transition-state theory on r²SCAN+rVV10 predicts that the reaction Si-N + NH3 → Si-NH2 + H-N of one molecule with one Si-N bond in Si3N4 in the amorphous state (attack on Si bonded to 4 N, cleaving one typical 1.84 Å bond to N that links 3 Si, at 102° and 118° to that bond) (remark: not checked against measurements; a learned potential made the glass; other bonds change too; the highest of 2 saddles; the molecule is no longer intact at the start; a higher saddle may lie on the way; no tunnelling or back reaction) has a lg A at 25 °C (prefactor A in s⁻¹, incl. ZPVE contribution) of 15.2, a log10(k/s⁻¹) at 400 °C, with the molecule already next to the bond of 10.4, a lg A at 400 °C (prefactor A in s⁻¹, incl. ZPVE contribution) of 14.2, a log10(k/s⁻¹) at 900 °C, with the molecule already next to the bond of 11.7 and a lg A at 900 °C (prefactor A in s⁻¹, incl. ZPVE contribution) of 13.9.

transition-state theory on r²SCAN+rVV10 predicts that the reaction Si-Si + NH3 → Si-NH2 + H-Si of one molecule with one Si-Si bond in hydrogenated amorphous silicon carbide (SiC:H) with 42% H (modelled as Si40C44H60) (at one 2.39 Å bond picked for a low product, with the attacked Si bonded to 1 H, 2 C and 1 Si, and the leaving Si to 2 C and 2 Si at angles of 95°, 115° and 130° to the bond) (remark: not checked against measurements; the glass is a bond-switching model; other bonds change too; no tunnelling or back reaction) has a lg A at 900 °C (prefactor A in s⁻¹, incl. ZPVE contribution) of 13.3.

transition-state theory on r²SCAN+rVV10 predicts that the reaction B-O + HF → B-F + H-O of one molecule with one B-O bond in Si30B8O72 model of borosilicate glass with four B for every 15 Si (local environment of one typical 1.36 Å bond: 3 O around the attacked B, 1 B and 1 Si around the departing O, with a 145° bond angle at the latter) (remark: not checked against measurements; the glass is a bond-switching model; the attacked bond doesn't fully break; no tunnelling or back reaction) has a lg A at 25 °C (prefactor A in s⁻¹, incl. ZPVE contribution) of 13.5, a log10(k/s⁻¹) at 400 °C, with the molecule already next to the bond of 4.5, a reaction rate per bond at 400 °C in equilibrium with a gas reservoir at 1 bar (log10 of the value in s⁻¹) of 1.0, a lg A at 400 °C (prefactor A in s⁻¹, incl. ZPVE contribution) of 12.6, a log10(k/s⁻¹) at 900 °C, with the molecule already next to the bond of 7.7 and a reaction rate per bond at 900 °C in equilibrium with a gas reservoir at 1 bar (log10 of the value in s⁻¹) of 3.0.

transition-state theory on r²SCAN+rVV10 gives the reaction Si-N + H2O → Si-OH + H-N of one molecule with one Si-N bond in Si4O5N2 in the amorphous state (N bound to 3 Si is displaced from Si with 2 O and 2 N ligands, at a single representative 1.73 Å bond forming Si–N–Si angles of 131° and 131°) (remark: not checked against measurements; a learned potential made the glass; rough, as the saddle's unstable mode wasn't resolved; the attacked bond doesn't fully break; a higher saddle may lie on the way; no tunnelling or back reaction) a lg A at 25 °C (prefactor A in s⁻¹, incl. ZPVE contribution) of 12.7, a log10(k/s⁻¹) at 400 °C, with the molecule already next to the bond of -3.1, a reaction rate per bond at 400 °C in equilibrium with a gas reservoir at 1 bar (log10 of the value in s⁻¹) of -5.9, a lg A at 400 °C (prefactor A in s⁻¹, incl. ZPVE contribution) of 12.1, a log10(k/s⁻¹) at 900 °C, with the molecule already next to the bond of 3.1 and a reaction rate per bond at 900 °C in equilibrium with a gas reservoir at 1 bar (log10 of the value in s⁻¹) of -1.4.

transition-state theory on r²SCAN+rVV10 predicts that the reaction Si-O + H2 → Si-H + H-O of one molecule with one Si-O bond in HfSiO4 in the amorphous state (for cleavage of one typical Si–O bond of length 1.65 Å, Si center bound to 4 O, departing O bound to 1 Si and 2 Hf, angles at O of 95° and 127° to the bond) (remark: not checked against measurements; a learned potential made the glass; other bonds change too; a higher saddle may lie on the way; no tunnelling or back reaction) has a lg A at 25 °C (prefactor A in s⁻¹, incl. ZPVE contribution) of 10.8, a lg A at 400 °C (prefactor A in s⁻¹, incl. ZPVE contribution) of 11.0 and a lg A at 900 °C (prefactor A in s⁻¹, incl. ZPVE contribution) of 10.9.

transition-state theory on r²SCAN+rVV10 gives the reaction Si-H + H2S → Si-SH + H2 of one molecule with one Si-H bond in hydrogenated silicon nitride glass (SiN:H, H atomic fraction 20%) represented by Si44N62H26 (local environment of one 1.48 Å bond selected for an energetically low transition state: target Si linked to 1 H and 3 N, outgoing H to 1 Si) (remark: not checked against measurements; the glass is a bond-switching model; other bonds change too; no tunnelling or back reaction) a lg A at 25 °C (prefactor A in s⁻¹, incl. ZPVE contribution) of 12.4, a log10(k/s⁻¹) at 400 °C, with the molecule already next to the bond of -1.7, a reaction rate per bond at 400 °C in equilibrium with a gas reservoir at 1 bar (log10 of the value in s⁻¹) of -3.1, a lg A at 400 °C (prefactor A in s⁻¹, incl. ZPVE contribution) of 12.1, a log10(k/s⁻¹) at 900 °C, with the molecule already next to the bond of 4.1 and a reaction rate per bond at 900 °C in equilibrium with a gas reservoir at 1 bar (log10 of the value in s⁻¹) of 0.6.

transition-state theory on r²SCAN+rVV10 predicts that the reaction Si-N + NH3 → Si-NH2 + H-N of one molecule with one Si-N bond in silicon-rich hydrogenated amorphous silicon nitride (SiN:H) with 13% H (modelled as Si52N56H16) (at one 1.78 Å bond picked for a low transition state, with the attacked Si bonded to 3 N and 1 Si, and the leaving N to 3 Si at angles of 103° and 113° to the bond) (remark: not checked against measurements; the glass is a bond-switching model; no tunnelling or back reaction) has a lg A at 25 °C (prefactor A in s⁻¹, incl. ZPVE contribution) of 15.4, a log10(k/s⁻¹) at 400 °C, with the molecule already next to the bond of 7.0, a reaction rate per bond at 400 °C in equilibrium with a gas reservoir at 1 bar (log10 of the value in s⁻¹) of 5.0, a lg A at 400 °C (prefactor A in s⁻¹, incl. ZPVE contribution) of 14.1, a log10(k/s⁻¹) at 900 °C, with the molecule already next to the bond of 9.7 and a reaction rate per bond at 900 °C in equilibrium with a gas reservoir at 1 bar (log10 of the value in s⁻¹) of 5.2.

transition-state theory on r²SCAN+rVV10 predicts that the reaction Si-CH3 + H2S → Si-SH + CH4 of one molecule with one Si-CH3 bond in hydrogenated amorphous silicon carbonitride (SiCN:H) with 39% H (modelled as Si36N22C28H54) (at one 1.88 Å bond picked for a low transition state, with the attacked Si bonded to 1 N and 3 C, and the leaving C to 3 H and 1 Si at angles of 106°, 112° and 116° to the bond) (remark: not checked against measurements; the glass is a bond-switching model; no tunnelling or back reaction) has a lg A at 25 °C (prefactor A in s⁻¹, incl. ZPVE contribution) of 12.1, a log10(k/s⁻¹) at 400 °C, with the molecule already next to the bond of -2.8, a reaction rate per bond at 400 °C in equilibrium with a gas reservoir at 1 bar (log10 of the value in s⁻¹) of -6.5, a lg A at 400 °C (prefactor A in s⁻¹, incl. ZPVE contribution) of 12.0, a log10(k/s⁻¹) at 900 °C, with the molecule already next to the bond of 3.5 and a reaction rate per bond at 900 °C in equilibrium with a gas reservoir at 1 bar (log10 of the value in s⁻¹) of -1.1.

transition-state theory on r²SCAN+rVV10 gives the reaction Si-O + NH3 → Si-NH2 + H-O of one molecule with one Si-O bond in non-crystalline SiO2 of normal mass density from a bond-switching simulation (site selected as typical, Si–O distance 1.61 Å, first shell of 4 O for the attacked Si and 2 Si for the leaving O, Si–O–Si = 146°) (remark: not checked against measurements; the glass is a bond-switching model; other bonds change too; includes the molecule's move from another atom, where it may react more easily; no tunnelling or back reaction) a lg A at 25 °C (prefactor A in s⁻¹, incl. ZPVE contribution) of 15.2, a log10(k/s⁻¹) at 400 °C, with the molecule already next to the bond of -0.6, a lg A at 400 °C (prefactor A in s⁻¹, incl. ZPVE contribution) of 13.9, a log10(k/s⁻¹) at 900 °C, with the molecule already next to the bond of 5.2 and a lg A at 900 °C (prefactor A in s⁻¹, incl. ZPVE contribution) of 13.5.

transition-state theory on r²SCAN+rVV10 gives the reaction Si-O + HCl → Si-Cl + H-O of one molecule with one Si-O bond in porous organosilicate glass (SiCOH) with two methyl groups to three Si (modelled as Si27C18O45H54) (at one 1.63 Å bond picked for a low product, with the attacked Si bonded to 3 O and 1 C, and the leaving O to 2 Si at an angle of 151° to the bond) (remark: not checked against measurements; the glass is a bond-switching model; rough, as the saddle's unstable mode wasn't resolved; no tunnelling or back reaction) a lg A at 900 °C (prefactor A in s⁻¹, incl. ZPVE contribution) of 11.3.

transition-state theory on r²SCAN+rVV10 gives the reaction Si-O + HF → Si-F + H-O of one molecule with one Si-O bond in amorphous Si2N2O (at one 1.63 Å bond picked for a low transition state, with the attacked Si bonded to 3 O and 1 N, and the leaving O to 2 Si at an angle of 120° to the bond) (remark: not checked against measurements; a learned potential made the glass; the attacked bond doesn't fully break; no tunnelling or back reaction) a lg A at 25 °C (prefactor A in s⁻¹, incl. ZPVE contribution) of 13.6, a log10(k/s⁻¹) at 400 °C, with the molecule already next to the bond of 8.2, a reaction rate per bond at 400 °C in equilibrium with a gas reservoir at 1 bar (log10 of the value in s⁻¹) of 5.6, a lg A at 400 °C (prefactor A in s⁻¹, incl. ZPVE contribution) of 12.9, a log10(k/s⁻¹) at 900 °C, with the molecule already next to the bond of 9.9 and a reaction rate per bond at 900 °C in equilibrium with a gas reservoir at 1 bar (log10 of the value in s⁻¹) of 5.7.

transition-state theory on r²SCAN+rVV10 gives the reaction Si-O + HF → Si-F + H-O of one molecule with one Si-O bond in amorphous Si28B6P4O75 (BPSG, 3 B : 2 P : 14 Si) (for one 1.63 Å Si–O bond chosen for its low-energy transition state, attacked Si coordinated by 4 O, leaving O by 2 Si, Si–O–Si angle 126°) (remark: not checked against measurements; the glass is a bond-switching model; the highest of 2 saddles; no tunnelling or back reaction) a lg A at 900 °C (prefactor A in s⁻¹, incl. ZPVE contribution) of 12.5.

transition-state theory on r²SCAN+rVV10 predicts that the reaction Si-CH3 + H2 → Si-H + CH4 of one molecule with one Si-CH3 bond in carbon-doped oxide (SiCOH) with one CH3 per Si (amorphous Si22C22O33H66 model) (one typical bond, r = 1.84 Å, θ(Si–C–X) = 110°/111°/113°, nearest neighbors of attacked Si: 3 O and 1 C, of leaving C: 3 H and 1 Si) (remark: not checked against measurements; the glass is a bond-switching model; other bonds change too; no tunnelling or back reaction) has a lg A at 900 °C (prefactor A in s⁻¹, incl. ZPVE contribution) of 11.1.

transition-state theory on r²SCAN+rVV10 gives the reaction Si-O + H2 → Si-H + H-O of one molecule with one Si-O bond in amorphous SiO2 with one OH group to six Si (modelled as Si36O75H6) (at one 1.61 Å bond picked as typical, with the attacked Si bonded to 4 O, and the leaving O to 2 Si at an angle of 134° to the bond) (remark: not checked against measurements; the glass is a bond-switching model; no tunnelling or back reaction) a lg A at 25 °C (prefactor A in s⁻¹, incl. ZPVE contribution) of 9.7, a log10(k/s⁻¹) at 400 °C, with the molecule already next to the bond of -10.6, a reaction rate per bond at 400 °C in equilibrium with a gas reservoir at 1 bar (log10 of the value in s⁻¹) of -14.0, a lg A at 400 °C (prefactor A in s⁻¹, incl. ZPVE contribution) of 9.9, a log10(k/s⁻¹) at 900 °C, with the molecule already next to the bond of -1.9 and a reaction rate per bond at 900 °C in equilibrium with a gas reservoir at 1 bar (log10 of the value in s⁻¹) of -5.3.

transition-state theory on r²SCAN+rVV10 gives the reaction Si-O + H2O → Si-OH + H-O of one molecule with one Si-O bond in P2O5-SiO2 glass with an atomic ratio Si:P of 8:1 (model composition Si32P4O74) (site selected as typical, Si–O distance 1.6 Å, first shell of 4 O for the attacked Si and 2 Si for the leaving O, Si–O–Si = 161°) (remark: not checked against measurements; the glass is a bond-switching model; no tunnelling or back reaction) a lg A at 900 °C (prefactor A in s⁻¹, incl. ZPVE contribution) of 10.6.

transition-state theory on r²SCAN+rVV10 gives the reaction Si-O + HF → Si-F + H-O of one molecule with one Si-O bond in organosilicate glass (SiCOH) with one methyl group to three Si (modelled as Si30C10O55H30) (at one 1.61 Å bond picked as typical, with the attacked Si bonded to 4 O, and the leaving O to 2 Si at an angle of 132° to the bond) (remark: not checked against measurements; the glass is a bond-switching model; the highest of 2 saddles; no tunnelling or back reaction) a lg A at 25 °C (prefactor A in s⁻¹, incl. ZPVE contribution) of 13.0, a log10(k/s⁻¹) at 400 °C, with the molecule already next to the bond of 1.8, a reaction rate per bond at 400 °C in equilibrium with a gas reservoir at 1 bar (log10 of the value in s⁻¹) of -1.6, a lg A at 400 °C (prefactor A in s⁻¹, incl. ZPVE contribution) of 12.2, a log10(k/s⁻¹) at 900 °C, with the molecule already next to the bond of 6.0 and a reaction rate per bond at 900 °C in equilibrium with a gas reservoir at 1 bar (log10 of the value in s⁻¹) of 1.4.

transition-state theory on r²SCAN+rVV10 predicts that the reaction La-O + H2O → La-OH + H-O of one molecule with one La-O bond in La2Si2O7 in the amorphous state (one site picked for a low TS, d(La–O) = 2.75 Å, CN(attacked La) = 8 O, CN(leaving O) = 1 Si + 2 La, angles to the bond at O = 92°, 98°) (remark: not checked against measurements; a learned potential made the glass; other bonds change too; rough, as the saddle's unstable mode wasn't resolved; the attacked bond doesn't fully break; the product is barely a minimum; no tunnelling or back reaction) has a lg A at 25 °C (prefactor A in s⁻¹, incl. ZPVE contribution) of 14.2, a lg A at 400 °C (prefactor A in s⁻¹, incl. ZPVE contribution) of 13.4 and a lg A at 900 °C (prefactor A in s⁻¹, incl. ZPVE contribution) of 13.2.

transition-state theory on r²SCAN+rVV10 predicts that the reaction Si-N + H2O → Si-OH + H-N of one molecule with one Si-N bond in Si40O40N18C10H14 model of amorphous SiOCN with 11 at.% hydrogen (for a single 1.68 Å bond selected for its low transition-state energy, attacked Si coordinated by 3 O and 1 N, leaving N by 1 H and 2 Si at 118° and 125° to that bond) (remark: not checked against measurements; the glass is a bond-switching model; the attacked bond doesn't fully break; no tunnelling or back reaction) has a lg A at 900 °C (prefactor A in s⁻¹, incl. ZPVE contribution) of 12.8.

transition-state theory on r²SCAN+rVV10 gives the reaction B-N + H2 → B-H + H-N of one molecule with one B-N bond in a-BN with sp² hybridization (attack on B bonded to 3 N, cleaving one typical 1.46 Å bond to N that links 3 B, at 119° and 129° to that bond) (remark: not checked against measurements; the glass is a bond-switching model; the attacked bond doesn't fully break; no tunnelling or back reaction) a lg A at 900 °C (prefactor A in s⁻¹, incl. ZPVE contribution) of 9.1.

transition-state theory on r²SCAN+rVV10 predicts that the reaction Si-Si + H2O → Si-OH + H-Si of one molecule with one Si-Si bond in glassy SiO_x at x = 1.75 (Si40O70 structural model) (at one 2.35 Å bond picked for a low product and as typical, with the attacked Si bonded to 3 O and 1 Si, and the leaving Si to 3 O and 1 Si at angles of 102°, 103° and 132° to the bond) (remark: not checked against measurements; the glass is a bond-switching model; other bonds change too; no tunnelling or back reaction) has a lg A at 900 °C (prefactor A in s⁻¹, incl. ZPVE contribution) of 11.9.

transition-state theory on r²SCAN+rVV10 gives the reaction B-N + H2 → B-H + H-N of one molecule with one B-N bond in amorphous SiBCN with 8% H (modelled as Si28B24N54C8H10) (at one 1.49 Å bond picked as typical, with the attacked B bonded to 2 N and 1 C, and the leaving N to 1 B and 2 Si at angles of 104° and 129° to the bond) (remark: not checked against measurements; the glass is a bond-switching model; other bonds change too; no tunnelling or back reaction) a lg A at 25 °C (prefactor A in s⁻¹, incl. ZPVE contribution) of 9.1, a lg A at 400 °C (prefactor A in s⁻¹, incl. ZPVE contribution) of 9.3 and a lg A at 900 °C (prefactor A in s⁻¹, incl. ZPVE contribution) of 9.2.

transition-state theory on r²SCAN+rVV10 gives the reaction Si-Si + H2 → Si-H + H-Si of one molecule with one Si-Si bond in a-Si:H with 10 at.% H (H12Si108 model) (local geometry of one bond chosen for a low-lying saddle point: length 2.37 Å, target Si attached to 4 Si, departing Si attached to 4 Si at 84°, 121° and 131° relative to the bond) (remark: not checked against measurements; a learned potential made the glass; other bonds change too; the highest of 2 saddles; a higher saddle may lie on the way; no tunnelling or back reaction) a lg A at 25 °C (prefactor A in s⁻¹, incl. ZPVE contribution) of 13.1, a log10(k/s⁻¹) at 400 °C, with the molecule already next to the bond of 6.1, a lg A at 400 °C (prefactor A in s⁻¹, incl. ZPVE contribution) of 12.4, a log10(k/s⁻¹) at 900 °C, with the molecule already next to the bond of 8.5 and a lg A at 900 °C (prefactor A in s⁻¹, incl. ZPVE contribution) of 12.1.

transition-state theory on r²SCAN+rVV10 predicts that the reaction Si-C + HCl → Si-Cl + H-C of one molecule with one Si-C bond in organosilicate glass (SiCOH) with CH2 as a quarter of its bridges (modelled as Si32C16O48H32) (at one 1.87 Å bond picked for a low transition state, with the attacked Si bonded to 2 O and 2 C, and the leaving C to 2 H and 2 Si at angles of 109°, 110° and 111° to the bond) (remark: not checked against measurements; the glass is a bond-switching model; no tunnelling or back reaction) has a lg A at 25 °C (prefactor A in s⁻¹, incl. ZPVE contribution) of 12.8, a log10(k/s⁻¹) at 400 °C, with the molecule already next to the bond of 0.2, a reaction rate per bond at 400 °C in equilibrium with a gas reservoir at 1 bar (log10 of the value in s⁻¹) of -3.1, a lg A at 400 °C (prefactor A in s⁻¹, incl. ZPVE contribution) of 12.9, a log10(k/s⁻¹) at 900 °C, with the molecule already next to the bond of 5.6 and a reaction rate per bond at 900 °C in equilibrium with a gas reservoir at 1 bar (log10 of the value in s⁻¹) of 1.0.

transition-state theory on r²SCAN+rVV10 predicts that the reaction Si-N + NH3 → Si-NH2 + H-N of one molecule with one Si-N bond in Hf2Si2O5N2 in the amorphous state (N bound to 3 Si is displaced from Si with 2 O and 2 N ligands, at a single representative 1.7 Å bond forming Si–N–Si angles of 122° and 123°) (remark: not checked against measurements; a learned potential made the glass; other bonds change too; includes the molecule's move from another atom, where it may react more easily; rough, as the saddle's unstable mode wasn't resolved; the attacked bond doesn't fully break; a higher saddle may lie on the way; no tunnelling or back reaction) has a lg A at 25 °C (prefactor A in s⁻¹, incl. ZPVE contribution) of 13.7, a lg A at 400 °C (prefactor A in s⁻¹, incl. ZPVE contribution) of 12.9 and a lg A at 900 °C (prefactor A in s⁻¹, incl. ZPVE contribution) of 12.6.